At the r2SCAN+rVV10 level, the (111) surface plane of Pb₃SnTe₄ (lead tin telluride) (P4/mmm) (outermost layer a half-occupied layer of SnTe, subsurface PbTe) shows a direction-averaged surface stress (tensile positive) of 0.0 N/m. At the r2SCAN meta-GGA level, the (101̄1) surface plane of Ca-Cu compound CaCu₅ (P6/mmm) (outermost layer a half-occupied layer of Cu, subsurface Cu and CaCu₂) shows a direction-averaged surface stress (tensile positive) of 0.8 N/m. According to r2SCAN+rVV10, the (111) surface plane of La₂AlSb₄ (lanthanum aluminum antimonide) (P4̄m2) (outermost layer a half-occupied layer of Al, subsurface La) has a direction-averaged surface stress (tensile positive) of 0.6 N/m. At the r2SCAN+rVV10 level, ordered Sn₀.₅Ge₀.₅Te(0001) (R3̄m) (outermost layer a half-occupied layer of Sn, subsurface Te) shows a direction-averaged surface stress (tensile positive) of 0.4 N/m. At the r2SCAN meta-GGA level, the (111) surface of CrIr3 (Pm-3m) (ending in CrIr3 over CrIr3) shows a direction-averaged surface stress (tensile positive) of 2.4 N/m. According to r2SCAN meta-GGA, the (100) surface of Mg5Rh (C2/m) (ending in Mg over Mg and MgRh) has a direction-averaged surface stress (tensile positive) of 0.4 N/m. According to r2SCAN meta-GGA, the (001) surface of Y2Hf2N3 (C2/m) (ending in Hf over N) has a direction-averaged surface stress (tensile positive) of 1.1 N/m. According to r2SCAN meta-GGA, the (100) surface of PdSe2 (C2/c) (ending in Se over Pd) has a direction-averaged surface stress (tensile positive) of 2.4 N/m. According to r2SCAN meta-GGA, tetragonal As₂BaNi₂(101) (outermost layer As, subsurface Ni) has a direction-averaged surface stress (tensile positive) of 1.2 N/m. According to r2SCAN meta-GGA, δ′-NTi₂(001) (outermost layer Ti, subsurface N) has a direction-averaged surface stress (tensile positive) of 3.2 N/m. At the r2SCAN+rVV10 level, antiperovskite OPbSr₃(100) (Pm3̄m) (outermost layer a half-occupied layer of Sr₂O, subsurface SrPb) shows a direction-averaged surface stress (tensile positive) of 0.7 N/m. According to r2SCAN+rVV10, Ag₂CdGeSe₂Te₂(001) (C2) (outermost layer a half-occupied layer of Cd, subsurface Te) has a direction-averaged surface stress (tensile positive) of 0.2 N/m. At the r2SCAN meta-GGA level, the (101) surface plane of RbAuO (rubidium gold oxide) (I4/mmm) (outermost layer a half-occupied layer of Rb, subsurface O) shows a direction-averaged surface stress (tensile positive) of 0.2 N/m. According to r2SCAN meta-GGA, the (213̄4) surface plane of ZrNb₃O₆ (zirconium niobium oxide) (R3̄) (outermost layer ZrNb₃O₆, subsurface ZrNb₃O₆) has a direction-averaged surface stress (tensile positive) of 1.5 N/m. At the r2SCAN+rVV10 level, La₆S₃Se₂Si(100) (C2/m) (outermost layer La₂SeS, subsurface La₂SiS) shows a direction-averaged surface stress (tensile positive) of 1.2 N/m. According to r2SCAN meta-GGA, the (101̄) surface plane of YSc₅N₆ (yttrium scandium nitride) (C2/m) (outermost layer YSc₅N₆, subsurface YSc₅N₆) has a direction-averaged surface stress (tensile positive) of 3.1 N/m. At the r2SCAN meta-GGA level, the (011̄) surface plane of Cu₂WO₄ (copper tungsten oxide) (P1̄) (outermost layer a half-occupied layer of Cu, subsurface O) shows a direction-averaged surface stress (tensile positive) of -1.3 N/m. According to r2SCAN meta-GGA, the (101̄0) surface plane of GdInO₃ (gadolinium indium oxide) (P6₃cm) (outermost layer O, subsurface GdInO, O and GdInO₃) has a direction-averaged surface stress (tensile positive) of 0.7 N/m. According to r2SCAN meta-GGA, the (211) surface plane of Sc-Co compound Sc₂Co (I4/mcm) (outermost layer Co, subsurface Sc) has a direction-averaged surface stress (tensile positive) of 0.5 N/m. At the r2SCAN meta-GGA level, the (101̄1) surface plane of Ba-Ni-Pd compound Ba₆NiPd (P3̄1c) (outermost layer a half-occupied layer of Ni, subsurface Ba) shows a direction-averaged surface stress (tensile positive) of 0.2 N/m. According to r2SCAN meta-GGA, the (101̄1) surface plane of Hf-V-Fe compound Hf₂VFe₃ (R3̄m) (outermost layer a half-occupied layer of Fe, subsurface Hf) has a direction-averaged surface stress (tensile positive) of 2.3 N/m. According to r2SCAN meta-GGA, the (101) surface of Cu2Sb (P4/nmm) (ending in Sb over Cu) has a direction-averaged surface stress (tensile positive) of 0.4 N/m. According to r2SCAN meta-GGA, the (001) surface plane of Ba₄Mo₃O₁₀ (barium molybdenum oxide) (I4/mmm) (outermost layer O, subsurface Ba) has a direction-averaged surface stress (tensile positive) of 1.4 N/m. According to r2SCAN meta-GGA, the (101̄0) surface plane of Mn-Ir compound Mn₃Ir (P6₃/mmc) (outermost layer 2 Mn, subsurface MnIr) has a direction-averaged surface stress (tensile positive) of 1.0 N/m.